According to DFT-PBEsol, Al-doped rutile TiO2 with 2 Al replacing Ti and 1 O vacancy per 16 formula units (lowest-energy configuration found, (101) film under -1% biaxial strain, space group P1, ideal rutile axes, single domain, 0 K, constant strain) (remark: the same calculation in r2SCAN+rVV10 missed its lab check; the rutile cell can't hold a distortion that may lower it; a very soft mode makes the permittivity uncertain normal to the film; functionals disagree over twofold along one direction; for one orientation of the dopants; the cell is polar, so this may be a frozen ferroelectric's response; undoped rutile TiO2 comes out much too soft) has a ⟨ε_s⟩ of 1420, a static dielectric constant perpendicular to the film of 3320, a static κ along the a axis of 177, a static ε_r along b of 140 and an ε_c(0) of 3960.
At the transition-state theory on r2SCAN+rVV10 level, H2 adsorbed on amorphous Si3N4 with 4.3 NH2 and 4.3 NH per nm², carrying the product of Mo(CO)6 → Mo(CO)5* + CO (surface cell area 1.16 nm²) (remark: not checked against measurements; one patch of a glass that a learned potential made; the slab has a lower form) shows an Arrhenius E_des for intact molecular desorption at 250 °C of 0.00 eV, a log₁₀ of the Arrhenius prefactor for desorption of the intact molecule, in s⁻¹, at 250 °C of 12.8, a log10 of the molecular desorption rate constant in s⁻¹ at 150 °C of 12.8, a log10 of the molecular desorption rate constant in s⁻¹ at 250 °C of 12.8, a log10 of the molecular desorption rate constant in s⁻¹ at 350 °C of 12.8 and a log10 of the molecular desorption rate constant in s⁻¹ at 450 °C of 12.8.
According to r2SCAN+rVV10//rev-vdW-DF2, Ta(HBr)(NH)* decomposition to Ta(NH)* and HBr* over the N-terminated (10-11) facet of epsilon-TaN (remark: this method puts whole depositions too far uphill) has a ΔE of reaction with adsorbates at infinite separation of -0.21 eV.
According to transition-state theory on rev-vdW-DF2//r2SCAN+rVV10, the reaction Ru(tmm)(CO)3 → C7H5O3Ru* + H* (by C-H scission; Ru(tmm)(CO)3 = tricarbonyl(trimethylenemethane)ruthenium) on clean Co(0001) (supercell area 0.84 nm², p_gas = 10 Pa) (remark: this method missed its lab check on sticking probabilities; assumes that the H is carried off; the adsorbed molecule has a nearly broken bond; with estimated vibrations) has a log10(r_net / s⁻¹) per site at 150 °C, competing reactions neglected of 4.2, a log10(r_net / s⁻¹) per site at 250 °C, competing reactions neglected of 4.2, a log10(r_net / s⁻¹) per site at 350 °C, competing reactions neglected of 4.1 and a log10(r_net / s⁻¹) per site at 450 °C, competing reactions neglected of 4.1.
At the CCSD(T)//ωB97X-D3(BJ) level, cleavage of the GeF2(OH)–F bond in gas-phase GeF3(OH) (remark: not checked against measurements) shows a BDE at 0 K of 5.49 eV.
At the r2SCAN ΔSCF level, an interstitial silver atom (Ag_i) in α-quartz silica (space group P3221, no. 154) (charge +1, atom: Ag with 6 O at 2.23 to 2.61 Å, part of the defect) (remark: such values missed their lab check, which had only other elements; less sure, as charge may have moved towards the hole) shows an Ag 3d core-level shift with respect to Ag_Si in the -1 charge state of 0.38 eV and a final-state relaxation contribution to the Ag 3d BE shift (reference: Ag on the Si sublattice at charge -1) of 2.07 eV.
At the r2SCAN+rVV10 level, 4L MoS2 (AbA/BcB/AbA/BcB) (sites labeled bottom to top, uppercase for anions, carriers induced equally by top and bottom gates, Fermi-Dirac occupations at 300 K, frozen geometry) (remark: not checked against measurements; rough if the carriers fill a light pocket) shows a Fermi level position with respect to the VBM for 3×10¹³ holes/cm² of -85 meV, a Fermi level position with respect to the VBM for 1×10¹³ holes/cm² of -20 meV, a Fermi level position with respect to the VBM for 0.3×10¹³ holes/cm² of 22 meV, an E_F relative to the CBM (n_s = 0.3×10¹³ cm⁻²) of -60 meV, an E_F relative to the CBM (n_s = 1×10¹³ cm⁻²) of -23 meV and an E_F relative to the CBM (n_s = 3×10¹³ cm⁻²) of 18 meV.
At the ωB97X-D3(BJ) level, the gas-phase abstraction Ru(CH3)Cp(CO)2 + OH → Ru(CH2)Cp(CO)2 + H2O shows a Hirshfeld stockholder charge on the first product's ruthenium atom of 0.33 e, a length of the newly formed O–H bond in the second product of 0.96 angstrom, a Mayer bond order between the newly bonded O and H atoms in the second product of 1.00 and a net charge on O in the second product from Hirshfeld population analysis of -0.33 e.